DFT results

* c-elemental silicon, substitutional In atom (InSi), substituted fraction x = 1/54: PBEsol (remark: doubtful) net spin magnetic moment per cell 0.205 μ_B, maximum site-projected spin moment 0.020 μ_B
* trirutile lithium hexafluorotitanate, neutral vacant F site (VF) (site 1 of 2), 36-atom supercell: r²SCAN net spin magnetic moment per cell 1 μ_B, maximum site-projected spin moment 0.429 μ_B